Simulation summary

Crystal & Theory & Smallest cross-interface atomic separation [Å] & Interfacial dipole [eV] \\
\hline
hexagonal Ta$_5$N$_6$(10$\bar{1}$2)/trigonal CaSb$_2$O$_6$(10$\bar{1}$1) interface & r²SCAN+rVV10 & 1.93 & -0.971 \\
R32 Ni3Se2(10-11) on R-3m Ba3V2O8(0001) & r²SCAN+rVV10 & 3.35 & 0.675 \\
tetragonal MoO$_2$(001)/trigonal SrZn$_2$P$_2$(0001) interface & r²SCAN+rVV10 & 1.95 & -0.438 \\
tetragonal Sr$_2$Nb$_5$O$_9$(001)/orthorhombic KNbO$_3$(100) interface & r²SCAN+rVV10 & 2.02 & 0.462 \\